Q: What does HSE06 give for a Si dangling bond with two Ge back bonds and one Si back bond near the interface between a HfO2/SiO2 stack and Si0.75Ge0.25(001) strained to the Si lattice constant (0.6 Å into the Si0.75Ge0.25 from interface 4, the lower (001) face of Si0.75Ge0.25 against SiO2, total charge +1, reaction: Si-H → bare Si + H on a nearby anion) (remark: one path at one site in one model; the products have a lower arrangement; this method missed its lab check)?
A: The energy of the final state relative to the neutral passivated site alone and a hole at the valence edge of Si0.75Ge0.25 is 1.57 eV.